Simulation summary

At the DFT (r2SCAN) level, CaZn3SeTe3 (R3m) (-1.6% biaxial strain in the (0001) plane) shows a unit-cell edge length a of 4.312 Å, a c-axis length of 44.16 Å, a density ρ of 4.888 g cm⁻³, an average nearest-neighbour interatomic distance of 2.612 Å, a minimum first-shell distance around Zn of 2.460 Å and a longest Zn–neighbour distance in the first coordination sphere of 2.657 Å.

According to PET-OMat-S (machine-learned potential), ordered Cs0.5Rb0.5ZnSb (P-3m1) has a volume of 36.3 A^3/atom.

At the WC level, ordered Sc0.5Al0.5N (Pmmn) shows a calculated minimum vertical band gap of 0.831 eV.

According to DFT (r2SCAN), CuNb2Sb3 (P-4m2) (-0.75% uniaxial strain along [001]) has a mean lateral strain ε_lat of 0.216 %.

At the MACE-MPA-0 (machine-learned potential) level, Ti4GaSi (I422) shows a minimum optical phonon frequency ω_min at the Γ point (imaginary modes negative) of 80.91 cm⁻¹.

At the HSE06+D3 level, BClBrI (P21/m) (at 3 GPa) shows a calculated minimum vertical band gap of 4.139 eV.

At the DFT-PBEsol level, NaInSeTe (I212121) shows a calculated minimum vertical band gap of 1.324 eV.

At the HSE03 level, Ti8CuAgZn2 (I4/mmm) shows a volume of 16.2 A^3/atom.

At the DFT (r2SCAN) level, ordered Cs0.5Rb0.5LiHgSe2 (Cmm2) shows a minimum optical phonon frequency ω_min at the Γ point (imaginary modes negative) of 31.88 cm⁻¹, an orientationally averaged electronic relative permittivity ε_r,∞ of 4.481 and an orientationally averaged refractive index in the long-wavelength limit of 2.117.

At the hybrid DFT (HSE06) level, ordered In0.5Al0.5N (R3m) shows a calculated band gap of 1.94 eV. As measured, In0.5Al0.5N (alloy, wurtzite, P63mc) has an optical gap of 2.56 eV (film, sputtered on sapphire, degenerate n-type 10^20-10^21 cm-3, Burstein-Moss shifted).

According to hybrid DFT (HSE06), Cs2ZnSiTe4 (I-42m) has a volume of 37.9 A^3/atom.

According to PET-OMat-S (machine-learned potential), Mn5Fe (P-62m) (+3.38% shear strain between [11-20] and [1-100]) has an energy relative to the unstrained structure of 3.806 meV per atom and a shear stress σ_s of 3.231 GPa.

According to DFT (r2SCAN), NiNbVO6 (P1) (remark: without LO-TO splitting) has a highest phonon wavenumber at q = 0 (without LO–TO splitting) of 894 cm⁻¹.

According to DSH, Y2WN4 (Fddd) (on the lattice of La2WN4) has a calculated minimum vertical band gap of 2.747 eV.

At the rVV10 level, orthorhombic GeSe (+0.5% uniaxial strain along [010]) shows a calculated band gap of 0.80 eV. When unstrained GeSe (Pnma) is measured, the band gap is 1.08 eV (indirect).

According to DFT (LDA), ordered TiRh2Si0.5Ge0.5 (Cmmm) has an average DOS within approximately ±0.2 eV of the Fermi level of 0.487 states/eV per atom.

According to hybrid DFT (HSE06), SrCo2CuO4 (P4/mmm) (remark: doubtful: the cell isn't fully relaxed) has a volume of 13.9 A^3/atom.

According to hybrid DFT (HSE06), Gd2YAg2Al (I4mm) has an E_f of -0.34 eV/atom.

At the PET-OMat-S (machine-learned potential) level, Al3PAs2 (Imm2) (-1.5% biaxial strain in the (001) plane) shows a volume of 22.2 A^3/atom.

At the DFT-PBEsol level, La6MnZnN2 (I4/mmm) (+2.4% biaxial strain in the (110) plane) shows a magnetization M of 0.37 μB/atom.

At the optB86b-vdW level, HfRhPtAl (I-4m2) shows a volume of 15.8 A^3/atom.

According to DFT-PBEsol, MgVGe (P4/nmm) (at 6 GPa) has an average DOS within approximately ±0.2 eV of the Fermi level of 0.494 states/eV per atom.

According to hybrid DFT (HSE06), Ag2GeS2Te (Cmc21) (+1.5% shear strain between [010] and [001]) has an average nearest-neighbour interatomic distance of 2.386 Å, a minimum first-shell distance around S of 2.195 Å and a longest S–neighbour distance in the first coordination sphere of 2.581 Å.

According to r2SCAN+D3(BJ)-ATM, Ag2ZnSiS4 (I-4) (+1.6% uniaxial strain along [110]) has a volume of 20.6 A^3/atom.